crystal, space group, case, functional, remark, isotropic ²⁹Si hyperfine parameter A_iso [MHz], ²⁹Si dipolar hyperfine coupling T (A∥ = a_iso + 2T) [MHz]
sinoite (disilicon dinitride oxide), -, "fluorine substituting for oxygen adjacent to a missing nitrogen atom, charge +1, spin 1/2, about C1 symmetry, nucleus: Si with 2 N at 1.72 to 1.73 Å, 2.65 Å from the atom with the most spin", r²SCAN on HSE06 geometries, this charge is never the stable one; the isotropic part lacks core polarization, 81.0, -21.0
elemental silicon, -, "substitutional aluminum adjacent to iron at an interstitial site, charge 0, spin 3/2, about Cs symmetry, nucleus: Si with 3 Si at 2.35 to 2.36 Å, 1 Al at 2.49 Å and 1 Fe at 2.68 Å, 2.68 Å from the atom with the most spin", DD-PBE0 on HSE06 geometries, the isotropic part lacks core polarization, -11.6, -2.45
beta-trisilicon tetranitride, No. 176, "iron substituting for silicon, charge +1, spin 5/2, about Cs symmetry, nucleus: Si with 4 N at 1.71 to 1.76 Å, 3.23 Å from the atom with the most spin", HSE06 hybrid DFT, a state with opposed spins is lower; not HSE06's ground state; the isotropic part lacks core polarization, 4.55, -0.41
4H-carborundum, -, "interstitial carbon, 4H polytype, charge -1, spin 1/2, about Cs symmetry, nucleus: Si with 4 C at 1.78 to 1.90 Å, 1.78 Å from the atom with the most spin, the lower in isotropic coupling's size of 2 such", PBEsol on HSE06 geometries, the isotropic part lacks core polarization, 22.2, 0.23
alpha-quartz silicon(IV) oxide, No. 154, "carbon substituting for oxygen, charge -1, spin 1/2, about C1 symmetry, nucleus: Si with 3 O at 1.65 to 1.66 Å and 1 C at 1.74 Å, 1.74 Å from the atom with the most spin", DD-PBE0 on HSE06 geometries, the isotropic part lacks core polarization, 49.1, -3.75